RbInTe2 (I4/mcm); G₀W₀@r2SCAN (with r2SCAN's spin-orbit coupling added); theoretical Eg,dir − Eg (G0W0+SOC) 0.53 eV
BiZrO4 (P-1); G₀W₀@r2SCAN (with r2SCAN's spin-orbit coupling added); theoretical Eg,dir − Eg (G0W0+SOC) 0.00 eV
PbS (#63); G₀W₀@r2SCAN (with r2SCAN's spin-orbit coupling added); theoretical Eg,dir − Eg (G0W0+SOC) 0.00 eV
SrBi₂O₆ (#162); G₀W₀@r2SCAN (with r2SCAN's spin-orbit coupling added); theoretical Eg,dir − Eg (G0W0+SOC) 0.19 eV
ScIn₃S₆ (#141); G₀W₀@r2SCAN (with r2SCAN's spin-orbit coupling added); theoretical Eg,dir − Eg (G0W0+SOC) 0.09 eV
cubic BaSnO₃ (#221); G₀W₀@r2SCAN (with r2SCAN's spin-orbit coupling added); theoretical Eg,dir − Eg (G0W0+SOC) 0.41 eV
K2AuSb (Cmcm); G₀W₀@r2SCAN (with r2SCAN's spin-orbit coupling added); theoretical Eg,dir − Eg (G0W0+SOC) 0.12 eV